First-principles data

With r2SCAN+rVV10, we obtain for Ni2/4H-SiC(0001):H (one H on each top-layer Si) (most stable isomer identified, with any surface reaction) (remark: it reacts with the surface, and a lower structure may well be missing) a shortest Ni-Ni distance in the cluster of 2.52 angstrom, a shortest bond length to surface H of 1.62 angstrom, a cluster net charge from Bader analysis of 0.06 e, a cluster net spin magnetic moment from Hirshfeld analysis of 0.0 μB and a cluster adhesion energy referenced to the unrelaxed gas-phase cluster in its supported shape (positive means bound) of 4.67 eV.